Computed values

| Formula | Symmetry | Case | Functional | Result | lab value |
|---|---|---|---|---|---|
| dinickel boride (Ni2B) | #140 | point defect H(i)[0], 24-atom cell, B-rich | SevenNet-0 (machine-learned potential) | defect formation enthalpy ΔHf 1.00 eV | - |
| ferroelectric LiNbO3 | R3c | (11-20) surface, 7.7 Å film | r2SCAN | surface energy σ 1.30 J m⁻² | - |
| rhombohedral bismuth(11-20) | #166 | 6.9 Å film | PBEsol | surface energy σ 0.52 J m⁻² | Bi (phase not stated): mean surface energy = 0.55 J/m² (523 K, approximate value) |
| Ta2WSi6 (tantalum tungsten silicide) | #21 | - | SevenNet-0 (machine-learned potential) | modulus of rigidity (Hill average) 64.56 GPa; Young's modulus E in the Hill approximation 174.4 GPa; Poisson's ratio (Hill) 0.350; polycrystalline longitudinal sound velocity 5.524 km/s; aggregate shear-wave velocity VS 2.650 km/s; Debye temperature from elastic wave velocities 365.2 K | - |